| crystal | symmetry | system | method | remark | result |
|---|---|---|---|---|---|
| chlorine-passivated Si₀.₅Ge₀.₅(100)-(2×1) surface with a single Cl on every dimer atom | - | reaction SiH4 → SiH3* + H* (opening one of the surface's Si-Ge bonds), 1.22 nm² cell, gas at 10 Pa | transition-state theory on optB88-vdW//r2SCAN+rVV10 | r2SCAN+rVV10 missed its lab check on sticking probabilities; one random arrangement of the alloy; with estimated vibrations | log10 of the rate constant of the reaction from the adsorbed state in s⁻¹ (250 °C) -7.1 |
| amorphous SiO2 with 4.1 OH per nm² | - | reaction O-H* + Si2H6 → O-SiH2(SiH3)* + H2 (first ligand exchange), 1.45 nm² cell | HSE06-D3(BJ)//r2SCAN+rVV10 | r2SCAN+rVV10 missed its lab check on barriers; one patch of a glass that a learned potential made | activation barrier (from the adsorbed state) 1.68 eV; transition-state energy (relative to the separated reactants) 1.01 eV; reverse barrier (from the adsorbed products) 2.09 eV; overall barrier (largest rise from any state to a later one, desorption included) 1.68 eV |
| Cu₂O(100) (native Cu oxide model, 5.6 bridging OH/nm²) vs. a-SiO₂ (4.1 OH/nm²) | - | initial uptake of MoCl5 after the inhibitor ethanol (100 Pa; a layer with a one-molecule gap in each cell wherever it stays), precursor at 10 Pa | transition-state theory on rev-vdW-DF2//r2SCAN+rVV10 (no better than guessing on published processes) | this method missed its lab check on sticking probabilities; first steps on ideal surfaces, not a film's selectivity; one patch of a glass that a learned potential made; the limits are for a further step that takes 1 s or no time; the slab has a lower form; this approach missed its lab check on selectivity; uptake on oxidised Cu is rough | lower limit of log10 of the uptake rate on oxidised Cu over that on SiO2 (250 °C) 0.5; lower limit of log10 of the uptake rate on oxidised Cu over that on SiO2 (400 °C) 0.4; upper limit of log10 of the uptake rate on oxidised Cu over that on SiO2 (250 °C) 1.7; upper limit of log10 of the uptake rate on oxidised Cu over that on SiO2 (400 °C) 1.6 |
| La-substituted wurtzite Al₀.₆₇Sc₀.₃₃N (16.7% cation-site substitution) | - | (0001) film at +2% biaxial strain, one quasi-random Al24Sc16La8N48 cell, lowest unconstrained path found for polarization reversal in 48 formula units | r²SCAN | not checked against measurements | switching barrier 26.6 meV per formula unit |
| reaction Co(acac)3* → Co(CH3C(O)CHC(CH2)O)(acac)2* + H* on Al/Co-terminated CoAl(110) | - | acac: acetylacetonate | harmonic transition-state theory on rev-vdW-DF2 | this method missed its lab check on barriers; close to its periodic image, so may depend on the cell's size | log10 of the backward rate constant in s⁻¹ (300 °C, per site at unit coverages) 1.0 |
| interstitial O₂ in a-InGaZnO₄ (cooling rate 270 K/ps) | - | - | HISS | a learned potential made the glass; not checked against measurements, and a related check on crystals missed | standard deviation over sites beside voids of the effective correlation energy U 0.41 eV |
| Al | Fm-3m | Rh replacing Al at the coherent twin interface with (111) twin plane | PBEsol on rescaled r2SCAN geometries (VASP) | not checked against measurements | segregation energy (on the site nearest the fault plane, negative if bound) 0.024 eV; segregation energy (on the lowest site near the fault, negative if bound) -0.023 eV |
| diamond cubic Si | Fd-3m | Bᵢ diffusion, path: the lowest for long-range travel, charge -1 | GGA-PBEsol | the same calculation in r2SCAN missed its lab check | migration volume (positive if pressure raises the barrier) 7.2 Å³; slope of the migration barrier with tensile biaxial strain in the (001) plane (minimum over orientations) -219 meV/%; slope of the migration barrier with tensile biaxial strain in the (001) plane (maximum over orientations) 79 meV/%; slope of the migration barrier with tensile strain under uniaxial stress along [110] (minimum over orientations) -105 meV/%; slope of the migration barrier with tensile strain under uniaxial stress along [110] (maximum over orientations) 60 meV/% |
| reaction Mo(N(CH3)2)4* + O* → Mo(CH3NCH2)(N(CH3)2)3* + OH* on Mo(111) | - | - | optB88-vdW//rev-vdW-DF2 | the same calculation in rev-vdW-DF2 missed its lab check | activation barrier from the separately adsorbed reactants 0.71 eV |
| (0001)-oriented Ru with a (2×2) superstructure of hcp-bound O (one O per four surface Ru atoms) | - | reaction SiMe3(NMe2) → SiMe3* + NMe2* (SiMe3(NMe2) = (dimethylamino)trimethylsilane), 1.01 nm² cell, gas at 10 Pa | transition-state theory on r2SCAN+rVV10 | this method missed its lab check on sticking probabilities; a higher saddle may lie on the way; with estimated vibrations | log10 of the prefactor of the reaction from the adsorbed state in s⁻¹ (250 °C) 11.4; log10 of the rate constant of the reaction from the adsorbed state in s⁻¹ (250 °C) 6.0 |
| clean W(110) | - | reaction Mo(PhEt)2 → C16H19Mo* + H* (by C-H scission; Mo(PhEt)2 = bis(ethylbenzene)molybdenum) at a full inhibitor layer of acetic acid (bound by AcOH → C2H3O2* + ½ H2; 7.4 per nm²), 1.48 nm² cell, gas at 10 Pa | transition-state theory on rev-vdW-DF2//r2SCAN+rVV10 | not checked against measurements; a structure isn't fully relaxed; from a constrained structure, not a true saddle; the inhibitors move aside, over an unknown barrier; with estimated vibrations | log10 of the rate constant of the reaction from the adsorbed state in s⁻¹ (250 °C) -36.0 |
| fluorinated monoclinic HfO₂(-111) surface (18.3 F/nm²) | - | surface O atom (bonded to 3 Hf; 4.6 Å below the adsorbate-free surface's top heavy atom; one of 3 alike) beside reacted F2 (split into 2 × F (on Hf)), coverage 0.76 per nm² | HSE06 ΔSCF on r2SCAN+rVV10 geometries | its lab check passed, but had no case like this; the surface is metastable, as it has a lower form; other products may be lower | core-level O 1s binding energy (from the vacuum level of the adsorbate-free surface, calibrated to one measured line) 537.50 eV; core-level O 1s binding-energy shift (relative to the substrate's own line) -0.44 eV |